Simulation summary

With transition-state theory on r2SCAN+rVV10, we obtain for the reaction [C8H17S]* + HfCl4 → Cl* + [C8H17S]HfCl3 at a full inhibitor layer of 1-octanethiol (bound by OctSH → C8H17S* + ½ H2; 6.1 per nm²) on W (110), bare (1.48 nm² cell, gas at 10 Pa) (remark: not checked against measurements; from a constrained structure, not a true saddle; the top may be a constrained point on the way into the layer; with estimated vibrations) a log10(A / s⁻¹) for the reaction from the adsorbed state at 250 °C of 11.6 and a log10[k(250 °C)/s⁻¹] for the adsorbed precursor state reacting of -37.2.